First-principles data

Hf(NH2)I4 adsorbed on Hf/N-terminated HfN(100)
functional: RPBE//rev-vdW-DF2
remark: the same calculation in rev-vdW-DF2 missed its lab check; the program warned about an electronic state
E_f (vs. Hf(s), HI(g), NH3(g), H2(g)): -8.52 eV